Q: What does DD-PBE0 give for SbNS2F6 (space group C2/m)?
A: The computed band-gap energy is 5.1 eV.